Simulation summary

Compound	Symmetry	Case	Functional	Remark	Result	experiment
LuLaCrGa6	F-43m, #216	-	PET-OMat-S (machine-learned potential)	-	average volume per atom 19.3 A^3/atom	-
Sn3PtS8	R-3m, #166	+1.6% equibiaxial strain in (0001), other strain components zero	GGA-PBEsol	-	average nearest-neighbor distance ⟨dNN⟩ 2.469 Å; min. Pt–1NN distance 2.385 Å; longest center-to-vertex distance in the Pt coordination polyhedron 2.385 Å	-
FeNi2ZnAl2	Pm, #6	-	PET-OMat-S (machine-learned potential)	-	lowest optical-branch frequency at the BZ center (negative for an imaginary mode) 100.2 cm⁻¹	-
Sr2GaTaO6 (strontium gallium tantalate)	I4/m, #87	-2% [001] uniaxial strain	GGA-PBE	-	calculated smallest direct gap 4.131 eV	-
CaPd2P2	I4/mmm	-	optB88-vdW	-	calculated electronic band gap 0.00 eV	band gap 0 eV (ThCr2Si2 type, a metal, no gap)
In3GaN4	P-43m, #215	-	GGA-PBEsol	-	density 6.785 g/cc; average nearest-neighbor distance ⟨dNN⟩ 2.042 Å; a-axis length 4.864 Å; avg. NN distance at the N site (4 neighbors) 2.109 Å	-
LiNbO2 (lithium niobite)	P6_3/mmc, #194	+1% equibiaxial strain in (0001), other strain components zero	GGA-PBE	-	lowest optical-branch frequency at the BZ center (negative for an imaginary mode) 62.14 cm⁻¹; direction-averaged optical dielectric constant 8.763	-
Fe7Mo	Im-3m, #229	-	MACE-MPA-0 (machine-learned potential)	-	isotropic shear modulus μ (Hill approximation) 80.90 GPa; Young's modulus (Voigt–Reuss–Hill average) 212.8 GPa; C11 255.4 GPa; C12 159.7 GPa; C44 115.1 GPa; ν_VRH 0.315	-
ScGaN2	P3m1, #156	+1% biaxial strain parallel to (11-20)	GGA-PBE	-	strain perpendicular to the (11-20) plane -0.828 %	-
IrCu3	Cmmm, #65	-	LDA	-	density of states within about 0.2 eV of the Fermi energy 0.557 states/eV per atom; average Fermi velocity 5.122 10⁵ m/s	-
MgZn4CuO6	P3m1, #156	-	MACE-MPA-0 (machine-learned potential)	-	C44 29.53 GPa	-
LuScSi2O7	C2, #5	+1.6% biaxial strain parallel to (010)	PW91	-	effective mass of electrons 2.38 mₑ	-
WVGeSi3	P4mm, #99	-	LDA+SOC	-	DOS at EF 0.330 states/eV per atom	-
RuRhNiAl3	P4mm	-	PET-OMat-S (machine-learned potential)	-	bulk elastic modulus 179 GPa	-
SrPbTi2O6	Pmm2, #25	-	PBE0	-	calculated electronic band gap 4.08 eV	Pb0.5Sr0.5TiO3 (alloy): optical gap 3.55 eV (film)
Hf3TiS8	P2/m, #10	-	PBE+D3(BJ)	doubtful	effective mass of electrons 0.58 mₑ	-
CdHgZn2S4	P3m1, #156	ordered, space group P3m1, 10% unlike pairs	r²SCAN	-	formation energy per atom -0.70 eV per atom	-
NbVSiGe	Pmmm, #47	-	GGA-PBE	-	density 6.673 g/cc; average nearest-neighbor distance ⟨dNN⟩ 2.589 Å; a-axis length 3.454 Å; b 3.859 Å; c-axis length 4.567 Å; avg. NN distance at the V site (12 neighbors) 2.814 Å	-
TiWAl	P-6m2, #187	under 5 GPa pressure	r²SCAN	-	average volume per atom 15.4 A^3/atom	-
PtNi3GeSi3	Pm, #6	under 8 GPa pressure	GGA-PBEsol	-	density of states within about 0.2 eV of the Fermi energy 0.278 states/eV per atom	-
MoSe2 (molybdenum diselenide)	-	ultrathin sheet, in-plane εxx = εyy = -1%	LDA	-	E_vac − E_CBM 3.97 eV	-
LaScTa2O8	C2, #5	-	GGA-PBE	-	average volume per atom 12.7 A^3/atom	-
FePtPdNi	Pmmm, #47	-1.2% biaxial strain parallel to (010)	GGA-PBE	-	a-axis length 3.623 Å; b 3.898 Å; c-axis length 3.825 Å; density 12.79 g/cc; average nearest-neighbor distance ⟨dNN⟩ 2.634 Å; min. Pt–1NN distance 2.634 Å	-
YInTaNbO8	P2, #3	-	MACE-MPA-0 (machine-learned potential)	-	lowest optical-branch frequency at the BZ center (negative for an imaginary mode) 91.28 cm⁻¹	-